DFT results

According to WC, cubic NbIrPb (F4̄3m) (remark: doubtful) has a hole mass (harmonic mean over directions) of 0.723 m_e. At the SCAN+rVV10 level, Rb4HIBr2 (P2/m) (remark: doubtful) shows a hole mass (harmonic mean over directions) of 6.760 m_e. At the LDA level, rhombohedral SnTl₂Se₂O₈ (R3̄m) shows a hole mass (harmonic mean over directions) of 2.400 m_e. According to EV93, tetragonal AgIn₅S₄Se₄ (P4̄2m) has a hole mass (harmonic mean over directions) of 1.086 m_e. According to vdW-DF3-opt2, tetragonal YSbV₂O₈ (I4̄m2) has a hole mass (harmonic mean over directions) of 1.456 m_e. At the r²SCAN level, monoclinic Zn₃AsI₃ (Pm) shows a hole mass (harmonic mean over directions) of 0.345 m_e. According to rev-vdW-DF2, BaZn2P2 (P-3m1) has a hole mass (harmonic mean over directions) of 0.184 m_e. According to EV93, triclinic K₄NiP₂S₈ (P1̄) (remark: doubtful) has a hole mass (harmonic mean over directions) of 9.186 m_e. According to r²SCAN, Y5LuN6 (C2/m) has a hole mass (harmonic mean over directions) of 0.380 m_e. According to AM05, tetragonal Ag₂ZnSiO₄ (I4̄) has a hole mass (harmonic mean over directions) of 2.380 m_e. According to vdW-DF, AgScS2 (P-4m2) has a hole mass (harmonic mean over directions) of 1.191 m_e. At the PBEsol level, K3VO4 (Imm2) shows a hole mass (harmonic mean over directions) of 2.815 m_e. According to TASK, tetragonal zinc titanium nitride (ZnTiN₂) (I4̄2d) has a hole mass (harmonic mean over directions) of 0.904 m_e. At the r2SCAN+rVV10 level, monoclinic Mg₆SeSTe₄ (C2/m) shows a hole mass (harmonic mean over directions) of 0.372 m_e. At the optB86b-vdW level, Mg2Hg4Se3S3 (P1) shows a hole mass (harmonic mean over directions) of 0.182 m_e. According to r²SCAN, Na2TlAsSe4 (I-42m) (remark: doubtful) has a hole mass (harmonic mean over directions) of 0.821 m_e. At the r²SCAN level, orthorhombic Sr₃SSe₂ (Immm) shows a hole mass (harmonic mean over directions) of 0.497 m_e, a shear modulus (Hill average) of 31.51 GPa, a Young's modulus (Hill average) of 77.29 GPa, a Poisson's ratio (Hill average) of 0.226 and a longitudinal speed of sound in a polycrystal of 4.605 km/s. According to r2SCAN-L, cubic Ba₂SbAsO₆ (Fm3̄m) has a hole mass (harmonic mean over directions) of 0.587 m_e. According to PBEsol, HfPbSi2O8 (I-4m2) has a hole mass (harmonic mean over directions) of 2.419 m_e, a shear modulus (Hill average) of 83.37 GPa, a Young's modulus (Hill average) of 218.1 GPa, an elastic constant C11 of 341.4 GPa and an elastic constant C12 of 50.34 GPa. At the rVV10 level, GeSc2S4 (R3m) (remark: doubtful: the gap is so narrow that the bands may be inverted) shows a hole mass (harmonic mean over directions) of 1.053 m_e. At the PBEsol level, RbK2AgO2 (I4/mmm) shows a hole mass (harmonic mean over directions) of 2.200 m_e, a shear modulus (Hill average) of 11.89 GPa, a Young's modulus (Hill average) of 31.78 GPa, an elastic constant C11 of 57.55 GPa and an elastic constant C12 of 11.70 GPa. According to r2SCAN+D3(BJ), cubic Cs₂KLaI₆ (Fm3̄m) (remark: doubtful) has a hole mass (harmonic mean over directions) of 1.344 m_e. At the PBEsol level, trigonal ordered Mg₀.₃₇₅Hg₀.₁₂₅Zn₀.₅Te (P3m1) shows a hole mass (harmonic mean over directions) of 0.250 m_e, a shear modulus (Hill average) of 15.80 GPa, a Young's modulus (Hill average) of 42.16 GPa, an elastic constant C11 of 64.58 GPa and an elastic constant C12 of 32.72 GPa. According to LDA, cubic BiYF₆ (Fm3̄m) (remark: doubtful) has a hole mass (harmonic mean over directions) of 0.732 m_e. At the rMS-RPBEl level, trigonal YSc₂Al₃N₆ (P3̄m1) shows a hole mass (harmonic mean over directions) of 0.429 m_e. At the AK13 level, tetragonal ordered MgGe₀.₅Si₀.₅P₂ (I4̄) shows a hole mass (harmonic mean over directions) of 0.504 m_e. At the HSE06 level, trigonal ordered Hg₀.₂₅Zn₀.₇₅Se₀.₇₅Te₀.₂₅ (P3m1) (remark: doubtful: the gap is so narrow that the bands may be inverted) shows a hole mass (harmonic mean over directions) of 0.175 m_e. At the PBEsol level, monoclinic ordered Sc₀.₅Al₀.₂₅Ga₀.₂₅N (C2/m) shows a hole mass (harmonic mean over directions) of 0.597 m_e, a shear modulus (Hill average) of 133.5 GPa, a Young's modulus (Hill average) of 334.7 GPa, a Poisson's ratio (Hill average) of 0.253 and a longitudinal speed of sound in a polycrystal of 8.958 km/s. According to HLE17, triclinic AsCl₂Br (P1) (remark: doubtful) has a hole mass (harmonic mean over directions) of 2.058 m_e. According to PBEsol, rhombohedral Na₂CuRhCl₆ (R3) has a hole mass (harmonic mean over directions) of 4.267 m_e, a shear modulus (Hill average) of 7.77 GPa, a Young's modulus (Hill average) of 20.51 GPa, an elastic constant C11 of 49.77 GPa and an elastic constant C12 of 27.91 GPa. According to PBEsol, orthorhombic K₂AgI₂Br (Immm) has a hole mass (harmonic mean over directions) of 0.868 m_e. According to MS1, cubic NaAu₃HfTe₄ (P4̄3m) has a hole mass (harmonic mean over directions) of 0.287 m_e.